Simulation summary

Compound & Space group & Method & Result \\
\hline
LiMn$_{3}$Se$_{2}$S$_{4}$ & P-3m1, no. 164 & r2SCAN+rVV10 & interband ε$_{2}$ at 0.5 eV 30; interband ε$_{2}$ at 0.75 eV 17; interband ε$_{2}$ at 1 eV 13; interband ε$_{2}$ at 1.25 eV 8.3; interband ε$_{2}$ at 1.5 eV 11; interband ε$_{2}$ at 2 eV 12 \\
barium zincate & Pna2$_{1}$, no. 33 & r²SCAN & Zn–O nearest-neighbor distance 1.97 Å; Ba–O nearest-neighbor distance 2.52 Å \\
Pd$_{5}$Ag$_{2}$Sb & I4/mmm, no. 139 & r²SCAN & bulk modulus 149 GPa \\
Sr$_{2}$NiPt$_{2}$ & Immm, no. 71 & r²SCAN & unscreened Drude plasma energy 3.37 eV; minimum Drude plasma frequency over polarization directions 2.43 eV; energy of the lowest-lying plasmon 10.84 eV; fraction of incident sunlight absorbed by an opaque specimen 49 %; fraction of daylight transmitted by a 10-nm-thick film 35 %; hyperbolic bandwidth 0.00 eV \\
Ba$_{2}$Ag$_{5}$In$_{5}$ & Pmmm, no. 47 & r²SCAN & N_5d(E$_{F}$) of Ba in states/(eV·Ba atom) 0.79; N_4d(E$_{F}$) of Ag in states/(eV·Ag atom) 0.048; N_5s(E$_{F}$) of In in states/(eV·In atom) 0.077; N_5p(E$_{F}$) of In in states/(eV·In atom) 0.47 \\
La$_{2}$ScSb$_{2}$ & P4/mbm, no. 127 & r2SCAN+rVV10 & cell volume per atom 30.0 Å3/atom \\
β′-Mg$_{9}$Si$_{5}$ & - & r2SCAN shifted to the HSE06 gap & refractive index perpendicular to the c axis at 589 nm 4.89; refractive index along the c axis at 589 nm 6.14 \\
CoPd$_{5}$P & P4/mmm, no. 123 & r²SCAN & net magnetization 0.42 μ_B/atom \\
AgAtCl2 & C2/m & r2SCAN+rVV10 & valence-band separation E$_{v1}$ − E$_{v2}$ 0.46 eV \\
Mn$_{2}$VCl$_{6}$ & C2/m, no. 12 & r2SCAN+U+rVV10 & electron occupation of the 3d subshell per manganese atom 5.2; VBM-referenced center of mass of the occupied Mn 3d partial DOS -3.98 eV; electron occupation of the 3d subshell per vanadium atom 3.6; VBM-referenced center of mass of the occupied V 3d partial DOS -0.97 eV; electron occupation of the 3p subshell per chlorine atom 5.6; VBM-referenced center of mass of the occupied Cl 3p partial DOS -3.88 eV \\
BaRhAl$_{2}$ & Pnma, no. 62 & r²SCAN & mean Bader basin volume V$_{Bader}$ of Ba 27.2 Å^3; mean Bader basin volume V$_{Bader}$ of Rh 34.0 Å^3; mean Bader basin volume V$_{Bader}$ of Al 14.9 Å^3 \\
C14H14N2O2S2 & P-1 & r2SCAN+rVV10 & cell volume per atom 10.3 Å3/atom \\
potassium metathiosilicate & P-1, no. 2 & r2SCAN+rVV10 & mean Bader basin volume V$_{Bader}$ of K 21.7 Å^3; mean Bader basin volume V$_{Bader}$ of Si 5.9 Å^3; mean Bader basin volume V$_{Bader}$ of S 36.6 Å^3 \\
Zr$_{3}$In$_{3}$Al$_{2}$ & P-62m, no. 189 & r²SCAN & wavelength of the dip in reflectivity 430 nm; R at the reflectance dip 45 % \\
C$_{12}$H$_{25}$NO$_{13}$ & P1, no. 1 & r2SCAN+rVV10 shifted to the HSE06 gap & energy at which direct absorption first reaches 1 per micrometre 6.37 eV; calculated absorption onset relative to the band gap 0.05 eV; energy at which direct absorption first reaches 10 per micrometre 7.24 eV; direct-transition absorption coefficient α(589 nm) 0.00 per μm; ideal PCE at 0.5 μm absorber thickness (direct transitions only) 0.0 % \\
Sr$_{2}$CuGa$_{7}$ & P-4m2, no. 115 & r²SCAN & electron occupation of the 3d subshell per copper atom 9.7; occupied Cu 3d band center relative to the Fermi level -2.98 eV; electron occupation of the 4s subshell per gallium atom 1.1; occupied Ga 4s band center relative to the Fermi level -6.60 eV; electron occupation of the 4p subshell per gallium atom 2.4; occupied Ga 4p band center relative to the Fermi level -3.18 eV \\
GdAuAl4Ge2 & R-3m & r²SCAN & average interband dielectric loss factor ε″ over the 800–2500 nm band 14 \\
TaCoIr2 & P4/mmm & r²SCAN & Drude plasma energy ħΩ_p 4.00 eV; square root of the mean-square Fermi velocity 4.27 ×10⁵ m/s; λ × ρ$_{0}$ 14.4 ×10⁻¹⁶ Ω m²; minimum unscreened plasma frequency 3.72 eV; ω$_{p}$,max 4.51 eV; resistivity–mean free path product along the best axis 10.6 ×10⁻¹⁶ Ω m² \\
HfVS$_{4}$ & C2/m, no. 12 & r2SCAN+rVV10 & elastic stiffness C44 42.7 GPa; elastic stiffness C55 31.2 GPa; elastic stiffness C66 16.3 GPa; elastic stiffness C15 -10.4 GPa; elastic stiffness C25 -6.4 GPa; elastic stiffness C35 -34.0 GPa \\
lithium sodium tetraborate & Fdd2, no. 43 & r²SCAN & B/G ratio 1.45; longitudinal acoustic velocity 7.05 km/s; transverse elastic wave velocity v$_{t}$ 4.23 km/s; average elastic wave velocity v$_{m}$ 4.68 km/s; Debye characteristic temperature 665 K; κ$_{ph}$,min 2.0 W/(m·K) \\
silver hexafluoroaluminate & P2$_{1}$/c, no. 14 & r²SCAN & band gap pressure coefficient -21.9 meV/GPa; calculated volume deformation potential of the band gap a$_{V}$ 1.35 eV; calculated V(∂E$_{g}$^dir/∂V) 0.45 eV; bulk modulus under hydrostatic loading 61.5 GPa \\
Sb$_{3}$Te$_{2}$S$_{8}$ & C2/m, no. 12 & r2SCAN+rVV10 & electron occupation of the 3p subshell per sulfur atom 4.5; occupied S 3p band center relative to the Fermi level -3.73 eV \\
Hf$_{4}$ZnAlC$_{2}$ & P-6m2, no. 187 & r²SCAN & DOS at E$_{F}$ 0.41 per eV per atom \\
FrCu3S2 & P-3m1 & r2SCAN+rVV10 & valence-band separation E$_{v1}$ − E$_{v2}$ 0.00 eV \\